Crystal; Symmetry; Method; Result
PbScInBr₆; P312; r2SCAN+rVV10; "convex hull distance ΔE_hull 44 meV atom⁻¹; E_coh per atom 3.44 eV per atom; crystal density 4.47 g/cm^3; formation energy with SOC -1.309 eV per atom"
SrCaCdAs2; Cmc21; r2SCAN+rVV10; "Cd–As nearest-neighbor distance 2.67 angstrom; Ca–As nearest-neighbor distance 2.93 angstrom; Sr–As nearest-neighbor distance 3.11 angstrom"
RbPb₂NpCl₈; Pmmm; HSE; calculated band gap Eg 3.16 eV
KZnPuTe3; Cmcm; r2SCAN+rVV10; on-site magnetic moment m_Pu 4.97 μ_B